DFT results

According to r2SCAN, AlBNSb (Cm) (-1.5% uniaxial strain along [010]) has a density of electronic states g(E) within roughly 0.2 eV on either side of the Fermi level of 0.253 states/eV per atom, an energy relative to the unstrained structure of 2.325 meV/atom and a σ_uniaxial (tensile > 0) of -2.577 GPa. According to LDA, tetragonal CoMnNi₆ (P4/mmm) (+0.8% biaxial strain in the (001) plane) has a density of electronic states g(E) within roughly 0.2 eV on either side of the Fermi level of 1.285 states/eV per atom, a degree of spin polarisation around EF of -55.72 % and a highest spin magnetic moment among all atomic sites of 3.184 Bohr magnetons. According to PBEsol, a two-dimensional (2D) nanosheet of Re₂S₃Se has a density of electronic states g(E) within roughly 0.2 eV on either side of the Fermi level of 0.251 states/eV per atom and a mean 2D Young's modulus of 113.8 N/m. At the PBE level, orthorhombic AlGaTi₂ (Pmmm) (+1% biaxial strain in the (001) plane) shows a density of electronic states g(E) within roughly 0.2 eV on either side of the Fermi level of 0.848 states/eV per atom, an energy relative to the unstrained structure of 1.805 meV/atom and an average in-plane stress (tensile positive) of 2.160 GPa.